Calculated properties

- TaS2 (space group R-3m): r2SCAN+rVV10 calculated layer band gap 0.00 eV